Calculated properties

Task: estimate the SevenNet-l3i5+D3(BJ) (machine-learned potential) result for La<sub>3</sub>NTe<sub>3</sub> (C2/m, monoclinic) (remark: doubtful: the cell is unstable against strain in DFT).
Answer: K<sub>0</sub> 51 GPa

Task: estimate the DFT (PBEsol) result for ordered Ba<sub>1.5</sub>Sr<sub>0.5</sub>CuSi<sub>2</sub>O<sub>7</sub> (Cm, monoclinic).
Answer: K<sub>0</sub> 91 GPa

Q: What does PET-OMat-S (machine-learned potential) give for ZnCo<sub>2</sub>Hf<sub>2</sub> (Immm, orthorhombic)?
A: The K<sub>0</sub> is 147 GPa.

In the lab, CdSnO3 (phase not stated) shows a bulk modulus of 185 GPa.
Task: estimate the DFT (r2SCAN) result for CdSnO3 (R3c).
Answer: K<sub>0</sub> 175 GPa

Task: estimate the MACE-MPA-0 (machine-learned potential) result for Ca8Mg5Zn (Cmmm).
Answer: K<sub>0</sub> 22 GPa

Task: estimate the DFT (PBEsol) result for Ga<sub>2</sub>Al<sub>2</sub>BaO<sub>7</sub> (P6<sub>3</sub>/m, hexagonal).
Answer: K<sub>0</sub> 153 GPa

Task: estimate the PET-OMat-S+D3(BJ) (machine-learned potential) result for PbIn<sub>2</sub>HgI<sub>2</sub>Cl<sub>2</sub> (Cm, monoclinic).
Answer: K<sub>0</sub> 15 GPa

Task: estimate the rVV10 result for CoCuCrS4 (P222).
Answer: K<sub>0</sub> 32 GPa

Task: estimate the PET-OMAD-S (machine-learned potential) result for La<sub>8</sub>AsP<sub>3</sub>Se<sub>4</sub> (C2, monoclinic).
Answer: K<sub>0</sub> 68 GPa

Task: estimate the DFT (PBEsol) result for Pb4SnSeTe4 (R-3m).
Answer: K<sub>0</sub> 47 GPa

Task: estimate the SG4 result for Ag<sub>3</sub>RbSe<sub>2</sub> (P-3m1, trigonal).
Answer: K<sub>0</sub> 11 GPa

Task: estimate the SevenNet-l3i5 (machine-learned potential) result for BaAlSiF (P4/nmm).
Answer: K<sub>0</sub> 49 GPa

Task: estimate the DFT (PBEsol) result for GaCo<sub>2</sub>Y<sub>2</sub> (C2/c, monoclinic).
Answer: K<sub>0</sub> 100 GPa

Task: estimate the PET-OMAD-S (machine-learned potential) result for ZrNbN2 (P63mc).
Answer: K<sub>0</sub> 273 GPa

Q: What does EAM (force field) give for Cu<sub>6</sub>Ni<sub>3</sub>CoPt<sub>2</sub> (Cm, monoclinic)?
A: The K<sub>0</sub> is 164 GPa.

Q: What does MACE-MPA-0 (machine-learned potential) give for VZr<sub>2</sub>CN<sub>2</sub> (Imm2, orthorhombic)?
A: The K<sub>0</sub> is 224 GPa.